Compound, Space group, Theory, Formation energy per atom [eV per atom]
MgZn2O3, Cm, SevenNet-0 (machine-learned potential), -1.86